Computed values

Al on In's site near the interface of amorphous Al2O3 on amorphous In3GaZn2O8 (2.3 Å into the amorphous In3GaZn2O8 from interface 1, at a site bonded to 5 O) was studied in HSE06 (remark: one site in one model; a metastable level; the glass itself may hold the carrier; this method missed its lab check), where its transition level above valence band of amorphous In3GaZn2O8 (+1/0) equals 0.89 eV, its transition level below conduction band of amorphous In3GaZn2O8 (+1/0) equals 1.38 eV, its transition level above valence band of amorphous Al2O3 (+1/0) equals 0.73 eV and its transition level below conduction band of amorphous Al2O3 (+1/0) equals 4.71 eV. substitutional nitrogen (N_O) near the interface in an amorphous HfO₂-on-In₃GaZn₂O₈ stack, both layers amorphous (6.4 Å into the amorphous In3GaZn2O8 from interface 1, at a site bonded to 1 Ga + 2 In + 1 Zn) was studied in HISS (remark: one site in one model; a metastable level in HSE06; includes a wider rearrangement of the stack; not converged with the cell's size; its depth differs with its charge; the same calculation in HSE06 missed its lab check), where its transition level above valence band of amorphous In3GaZn2O8 (+4/+3) equals 1.91 eV.